DFT results

amorphous indium gallium zinc oxide with an atomic ratio of In:Ga:Zn = 10:1:1, 6 Zn atoms, defect-free, melt-quenched sample 6 / r2SCAN (remark: not checked against measurements; a learned potential made the glass) / initial-state Zn 1s core-level shift (CLS) from the mean binding energy of all Zn sites, averaged over the 4 with 4 O nearest neighbours: -0.01 eV